Calculated properties

amorphous Ga-Zn-O (Ga:Zn = 1:1) containing one interstitial O₂ molecule by hybrid DFT (HSE06) (remark: a learned potential made the glass; not checked against measurements, and a related check on crystals missed) → standard deviation of the (0/-2) charge transition level across sites adjacent to voids 0.13 eV, standard deviation of the (0/-1) charge transition level across sites adjacent to voids 0.25 eV, standard deviation of the (-1/-2) charge transition level across sites adjacent to voids 0.30 eV